Computed values

| formula | space group | theory | effective mass of electrons [m0] |
|---|---|---|---|
| Cs2PbSnI4Br2 | Pmmm | revPBE+D3(BJ) | 0.11 |
| Cd3SSe2 | Cmc2_1 | DFT-PBE | 0.07 |